DFT results

With PBEsol+D3, we obtain for a sheet of InGaTe2 a conduction-band effective mass of 0.13 m_e.

With GGA-PBEsol, we obtain for TiSiO4 (titanium orthosilicate) [P63mc] a conduction-band effective mass of 2.76 m_e.

With r²SCAN, we obtain for Mg3Zn5O8 [Pm] a conduction-band effective mass of 0.28 m_e.

With r²SCAN, we obtain for Li3AlGa2S3Se3 [Cm] (remark: doubtful) a conduction-band effective mass of 0.44 m_e.

Calculations on SnSi2C3 [Cm] (-0.75% biaxial strain in the (001) plane) with GGA-PBE yield a conduction-band effective mass of 0.32 m_e.

Calculations on ScTaO4 (scandium orthotantalate) [P21] (+4.5% biaxial strain in the (100) plane) with GGA-PBE yield a conduction-band effective mass of 1.47 m_e.

With PBE+D3(BJ), we obtain for PbSi5N8 [I-4] a conduction-band effective mass of 0.55 m_e.

Calculations on fluorite titanium(IV) oxide [Fm-3m] with LDA (VWN) yield a conduction-band effective mass of 0.71 m_e. Experimentally, TiO2 (anatase, I41/amd) has an electron mass of 1 m_e (single crystal).